Calculated properties

Fr2AgF4 [Cmce] | DFT (r2SCAN) | heat of formation: -2.27 eV per atom
Sr2AlV11O22 [Amm2] | r2SCAN+U | heat of formation: -2.69 eV per atom
In2Bi [Immm] | r2SCAN+rVV10 | heat of formation: 0.02 eV per atom
NiAu2Zn5 [I4/mmm] | DFT (r2SCAN) | heat of formation: -0.16 eV per atom
Ca3Ge4 [P6_3/m] | DFT (r2SCAN) | heat of formation: -0.66 eV per atom
La2NiSi [P2_1/m] | DFT (r2SCAN) | heat of formation: -0.56 eV per atom
Cu2NiF6 [C2/c] | r2SCAN+U | heat of formation: -1.91 eV per atom
Sc2HfSe4 [Cmmm] | DFT (r2SCAN) | heat of formation: -1.77 eV per atom
Cu4Si [I4/m] | DFT (r2SCAN) | heat of formation: -0.05 eV per atom
TlZnSbF6 [P3] | DFT (r2SCAN) | heat of formation: -2.34 eV per atom
Hf2V3Ir [R-3m] | DFT (r2SCAN) | heat of formation: -0.52 eV per atom
Hf2ZrAgN [P4/mmm] | DFT (r2SCAN) | heat of formation: -0.79 eV per atom
Cu2Fe3Ti(PO4)6 [P1] | r2SCAN+U | heat of formation: -2.16 eV per atom
SrCaLa2In4 [R-3m] | DFT (r2SCAN) | heat of formation: -0.59 eV per atom
ScAu8Al2 [C2/m] | DFT (r2SCAN) | heat of formation: -0.39 eV per atom
MgRh3Al2 [P4/mmm] | DFT (r2SCAN) | heat of formation: -1.00 eV per atom
Cu3Zn3Ga [Cmmm] | DFT (r2SCAN) | heat of formation: -0.07 eV per atom
Nd3Si2O8Cl [C2/c] | DFT (r2SCAN) | heat of formation: -3.45 eV per atom
Ca8Rh4B [Fd-3m] | DFT (r2SCAN) | heat of formation: -0.36 eV per atom
ZrV6P4 [P-6m2] | DFT (r2SCAN) | heat of formation: -0.96 eV per atom
BeHBr [Cmc2_1] | r2SCAN+rVV10 | heat of formation: -0.63 eV per atom
Ca2Ru3RhSi4 [P-4m2] | DFT (r2SCAN) | heat of formation: -0.86 eV per atom
Sc3Co [Pnma] | DFT (r2SCAN) | heat of formation: -0.13 eV per atom
ScCoAl [P-62m] | DFT (r2SCAN) | heat of formation: -0.41 eV per atom